Crystal, Symmetry, System, Functional, Result
Cu3CoMo4Nb4Ti4, P-43m, -, HSE06, N(E) within ~0.4 eV of EF 0.640 states/eV per atom; degree of spin polarisation around EF 7.80 %; maximum local spin moment 1.810 μB
Mg3Ti5, Cmmm, -, r²SCAN, mean atomic volume 18.5 Å^3/atom
Ni4Co3Fe2, C2/m, -, GGA-PBEsol, E_f -0.02 eV per atom
WZnN2, P63/mmc, -, TASK, calculated band gap 0.70 eV
Ti4WCu3, P4/mmm, -, LDA, net spin moment 0.17 μ_B/atom
Al3NiCuIrY3, P-62m, -, HSE06, calculated band gap 0.00 eV
Cr4Al11, P-1, +2.4% uniaxial strain along [100], PBEsol+DMFT, largest long-lived d-shell local moment in the paramagnetic state 1.690 μB; largest instantaneous d-electron local moment 2.545 μB
La6O6SeS2, P-31m, on the lattice of Yb6O6SeS2, r²SCAN, shear modulus (VRH average) 54.95 GPa; modulus of elasticity (Hill average) 154.6 GPa; single-crystal elastic constant C11 344.4 GPa; single-crystal elastic constant C12 270.8 GPa; single-crystal elastic constant C13 225.9 GPa
Co10MoNb, P312, external pressure of 1.5 GPa, GGA-PBEsol, net spin moment 0.76 μ_B/atom
ZnRu2Nb, Fm-3m, -, HSE06, single-crystal elastic constant C44 115.9 GPa; νH 0.320; polycrystalline longitudinal sound velocity 5.995 km s⁻¹; transverse elastic wave velocity in the polycrystal 3.085 km s⁻¹; elastic Debye temperature θD 423.0 K
C6H4F4Cl2N2, P-1, -, HSE06+D3, mean atomic volume 13.3 Å^3/atom
Rh7Au, Fm-3m, -, r²SCAN, N(E) within ~0.2 eV of EF 1.594 states/eV per atom; shear modulus (VRH average) 125.6 GPa; modulus of elasticity (Hill average) 324.8 GPa; single-crystal elastic constant C11 386.3 GPa; single-crystal elastic constant C44 152.8 GPa; transverse elastic wave velocity in the polycrystal 3.057 km s⁻¹